Computed values

[r2SCAN] a-InGaZnO4 (low density, 5.24 g/cc), O atom (bonded to 2 Ga and 1 Zn; 3.18 Å from the defect) at interstitial H (charge -1; as H on metal; nearest metals Zn at 1.6 Å, Zn at 1.8 Å, Zn at 3.3 Å, Ga at 3.4 Å and Ga at 3.7 Å) (remark: such values missed their lab check; a learned potential made the glass; usually not the lowest form at this charge): ¹⁷O NMR quadrupolar coupling parameter C_Q = 4.86 MHz, EFG asymmetry parameter η = 0.22